DFT-PBEsol run on MnCo3Al2 in P4/mmm (remark: without LO-TO splitting) finished: highest Γ-point phonon frequency = 387 cm^-1
vdW-DF-C09 run on BaAl4 intermetallic in I4/mmm (remark: without LO-TO splitting) finished: highest Γ-point phonon frequency = 350 cm^-1
MACE-MPA-0 (machine-learned potential) run on Ta7Pd6 intermetallic in R-3m (remark: without LO-TO splitting) finished: highest Γ-point phonon frequency = 316 cm^-1
PET-OMat-S (machine-learned potential) run on palladium indium tin antimonide Pd4InSn2Sb in Pmm2 (remark: without LO-TO splitting) finished: highest Γ-point phonon frequency = 164 cm^-1
SevenNet-l3i5 (machine-learned potential) run on RuCo4Ni intermetallic in Amm2 (remark: without LO-TO splitting) finished: highest Γ-point phonon frequency = 301 cm^-1
PET-OMat-S (machine-learned potential) run on PtSrS2O in Cmcm (remark: without LO-TO splitting) finished: highest Γ-point phonon frequency = 531 cm^-1
PET-OMat-S+D3(BJ) (machine-learned potential) run on FeBaTeO6 in P312 (remark: without LO-TO splitting) finished: highest Γ-point phonon frequency = 664 cm^-1
DFT-PBEsol run on hafnium sulfide Hf3S in P6322 (remark: without LO-TO splitting) finished: highest Γ-point phonon frequency = 434 cm^-1
MACE-MPA-0 (machine-learned potential) run on erbium titanium nitride ErTi3N4 in P63/mmc (remark: without LO-TO splitting) finished: highest Γ-point phonon frequency = 595 cm^-1
PET-OMat-S (machine-learned potential) run on CaNi2Ga in P63/mmc (remark: without LO-TO splitting) finished: highest Γ-point phonon frequency = 261 cm^-1
MACE-MPA-0 (machine-learned potential) run on calcium silicon nitride in P4/nmm (remark: without LO-TO splitting) finished: highest Γ-point phonon frequency = 884 cm^-1
PET-OMat-S (machine-learned potential) run on NiBa2Ge2O7 in P-421m (remark: without LO-TO splitting) finished: highest Γ-point phonon frequency = 770 cm^-1